DFT-PBEsol predicts that the NiAs-type chromium antimonide (10-10) surface (10.3 Å thin film) has an E_surf of 1.17 J/m2.